First-principles data

We ran r2SCAN ΔSCF on r2SCAN+rVV10 geometries on a W atom (in F5W; bonded to 5 F, and to N of the surface) of the adsorbed product of the step N-H* + WF6 → N-WF5* + HF on Si₃N₄(0001) (β phase, NH₂: 6.0 nm⁻², NH: 6.0 nm⁻²) (0.67 nm⁻² coverage) (remark: its lab check passed, but had no case like this; its calibration, in a metal, may not carry over; the product may have lower forms; less sure, as electrons probably drifted into a level that the hole pulls down; functionals disagree widely; less sure for a transition metal in a compound) and found that its EB(W 4f7/2) (adsorbate-free surface E_vac = 0, calibrated to one experimental line) is 39.26 eV.

We ran DFT (PBEsol) on migration of the titanium interstitial in GaAs (path: the lowest for long-range travel, charge +2) and found that its barrier height for migration is 1.27 eV.

We ran DD-PBE0 on HSE06 geometries on a V_{O}-V_{O} pair in HfSiO₄ (I4₁/amd, #141) (charge -3, spin 1/2, about C1 symmetry, nucleus: O with 1 Si at 1.71 Å and 2 Hf at 2.08 to 2.17 Å, 3.76 Å from the atom with the most spin) (remark: the sign means little, as η is near 1) and found that its ¹⁷O quadrupolar coupling constant CQ is 2.57 MHz.

We ran ωB97M-V//ωB97X-D3(BJ) on the gas-phase dissociation TaF5(AsH3)⁺ (in loosely held pieces) → TaF4(AsH3) + F⁺ (remark: not checked against measurements) and found that its reaction energy for dissociation at 0 K is 13.92 eV.

When the reaction Cl* + H* → HCl(g) (recombinative desorption) at the two atoms of one dimer (Si-Cl and Si-H) on Si(001) 2×1 surface, H-terminated away from the reaction site, with one As atom immediately beneath the site (surface supercell of 2.36 nm²) is calculated with transition-state theory on RPBE//r2SCAN+rVV10 (remark: r2SCAN+rVV10 missed its lab check on barriers), the log₁₀ of the first-order rate constant for barrier crossing at 400 °C, in s⁻¹ is -0.2, the log₁₀ of the first-order rate constant for barrier crossing at 600 °C, in s⁻¹ is 3.0, the log₁₀ of the first-order rate constant for barrier crossing at 800 °C, in s⁻¹ is 5.0 and the log₁₀ of the first-order rate constant for barrier crossing at 1000 °C, in s⁻¹ is 6.4.

We ran binary-encounter-Bethe (BEB) theory on Hartree-Fock orbitals with an ωB97M-V threshold on gaseous AlCl(NMe2)2 (name: chlorobis(dimethylamido)aluminium) (remark: not checked against measurements) and found that its 10 eV total electron ionisation (EI) cross-section is 0.330 Å², its 12 eV total electron ionisation (EI) cross-section is 0.936 Å², its 15 eV total electron ionisation (EI) cross-section is 2.68 Å², its 20 eV total electron ionisation (EI) cross-section is 7.21 Å², its 30 eV total electron ionisation (EI) cross-section is 14.0 Å² and its 50 eV total electron ionisation (EI) cross-section is 19.7 Å².

We ran r2SCAN-D4//ωB97X-D3(BJ) on the gas-phase dissociative ionization e⁻ + (CF3)2CHOH → CF3CH(O)CF3 + H⁺ + 2 e⁻ (parent molecule: hexafluoroisopropanol) and found that its thermochemical threshold at 0 K is 18.03 eV.

We ran r2SCAN meta-GGA on Tl substituting for Au at the Σ7 (321)[-111] symmetric tilt grain boundary in fcc Au (one Tl atom per 0.32 nm² of boundary, pulled along its normal at 0 K with the lateral lattice held, 44-site bicrystal 5.1 Å across at its narrowest with boundaries 12 Å apart) (remark: not checked against measurements; the boundary with Tl gave way in part first, so it may depend much on the loading steps) and found that its ideal tensile strength change vs. pristine GB is -33.8 %.

When the reaction Y* + NH3(g) → Y(NH3)* at a top Y atom (originally bonded to 8 F) on YF₃ (010) (cell area 1.66 nm²) is calculated with r2SCAN+rVV10 (remark: not checked against measurements), the energy change on ligand uptake is -1.15 eV.

When an O atom (bonded to 2 In and 1 Ga at 1.84 to 2.19 Å) in amorphous In-Ga-Zn oxide (In:Ga:Zn = 2:2:1) (defect-free, quenched sample 5) is calculated with HSE06 on r2SCAN geometries (remark: such values missed their lab check; a learned potential made the glass), the ¹⁷O quadrupolar coupling constant C_Q is -3.40 MHz.

We ran transition-state theory on optB88-vdW//r2SCAN+rVV10 on Co(CO)3(NO) adsorbed on methylated a-SiO₂ representing SiOCH, with surface densities of 2.8 nm⁻² for Si-CH₃ and 1.4 nm⁻² for OH (at a gas pressure of 10 Pa, in a 1.45 nm² simulation cell) (remark: not checked against measurements; one patch of a glass that a learned potential made; the slab may have a lower form) and found that its log10 θ_mol,eq (fractional, non-reactive) at 250 °C is -7.6.

When the reaction CH3* + H* → CH4(g) (recombinative desorption) at the two atoms of one dimer (Si-CH3 and Si-H) on otherwise Cl-covered Si(001)-2×1 (2.36 nm² cell) is calculated with r2SCAN+rVV10 (remark: this method missed its lab check on barriers; the reference surface relaxed to a lower form), the activation energy Ea is 2.84 eV and the Ea,rev (from adsorbed products) is 0.89 eV.